* hydroxylated α-cristobalite SiO2(101) (4.9 OH/nm², single silanols), etch step (*NH)2(*O)SiF + HF(g) → (*NH)2SiF2 + *OH (HF breaking the Si-O back bond; NH in place of two of the site's O neighbours), 1.63 nm² slab model: HSE06-D3(BJ)//r²SCAN+rVV10 with a ωB97M-V cluster correction (remark: not checked against measurements) adsorption energy before reaction (negative if bound) -0.63 eV, reaction energy (from the separated reactants to the product) -0.08 eV
* Si(110) surface with each topmost Si atom bonded to one H atom, etch step (*Si)(*SiH)2SiH + H2O(g) → (*Si)(*SiH)SiH(OH) + *SiH2 (H2O breaking the Si-Si chain bond), 1.25 nm² slab model: rev-vdW-DF2//r²SCAN+rVV10 (remark: not checked against measurements) adsorption energy before reaction (negative if bound) -0.13 eV, reaction energy (from the separated reactants to the product) 0.26 eV